Simulation summary

According to r2SCAN, the (110) facet of zinc blende SnGe (11.0 Å film with H-terminated surfaces) has an ionization potential of 4.61 eV.

At the r2SCAN+D3(BJ) level, the (112̄0) facet of AlB₂P₂As (P3m1) (thickness t = 3.5 Å) shows an ionization potential of 5.86 eV.

According to HSE06@PBE, the (001) facet of tetragonal LiInO₂ (thickness t = 7.1 Å) has an ionization potential of 6.56 eV.

At the LDA level, a two-dimensional structure of Pt₄SeS₅Te₂ (remark: doubtful) shows an ionization potential of 5.53 eV.